{"compound": "diamond (C)", "system": "Zr_C, charge +1, spin 1/2, about Cs symmetry, nucleus: C with 4 C at 1.48 to 1.57 Å, 3.28 Å from the atom with the most spin, mean of 2 alike", "method": "HSE06", "¹³C hyperfine tensor eigenvalue with the smallest absolute value [MHz]": 10.6, "intermediate-magnitude principal value of the ¹³C hyperfine tensor [MHz]": 10.8, "largest-magnitude principal value of the ¹³C hyperfine tensor [MHz]": 13.1, "core contribution to A_iso(¹³C) [MHz]": -0.28}